Computed values

| Compound | Symmetry | System | lab value | Theory | Result |
|---|---|---|---|---|---|
| ordered Hf$_{0.75}$Ti$_{0.25}$O$_{2}$ | I$\bar{4}$2m | - | - | LAK | volume 11.1 Å³ per atom |
| ordered AlP$_{0.75}$As$_{0.25}$ | Cm | - | - | SevenNet-0 (machine-learned potential) | lowest optical phonon at the zone centre (negative if imaginary) 98.31 cm⁻¹ |
| Sc$_{5}$Al$_{2}$P$_{7}$ | C2/m | biaxial ε$_{∥}$ = +1%, (010) plane | - | PET-OMAD-S (machine-learned potential) | volume 17.9 Å³ per atom |
| CsPbF$_{2}$I | Pmmm | - | - | PET-MAD-S 1.6 (machine-learned potential) | volume 31.3 Å³ per atom |
| CdCsF₂I | Pmmm, #47 | (001) plane strained biaxially by -0.5% | - | DFT (PBE) | volume 27.6 Å³ per atom |
| tungsten | Im$\bar{3}$m | - | bulk modulus = 323 GPa (bcc) | DFT (PBE) | bulk modulus 306 GPa |
| Ga3AsSb2 | P3m1 | - | - | DFT (PBE) | density of states at the Fermi level 0.034 states/eV per atom |
| Be3ZnO4 | Amm2 | +0.75% uniaxial strain along [010] | - | DFT (PBE) | mean electron mass 0.46 electron masses |